r²SCAN+D4 predicts that BiCsSTe [R3m, no. 160] has a ΔE_f of -0.83 eV per atom.

HSE gives SnPt₇Sb₂ [I4/mmm, no. 139] (remark: doubtful: it includes the strain energy of another functional's geometry) a ΔE_f of -0.49 eV per atom.

rVV10 gives a free-standing 2D crystal of InGeS₃ [C2/m, no. 12] (layer number N = 1) a ΔE_f of -0.42 eV per atom.

DFT-LDA predicts that CoPTe [P2₁/c, no. 14] (remark: doubtful: it includes the strain energy of another functional's geometry) has a ΔE_f of -0.35 eV per atom.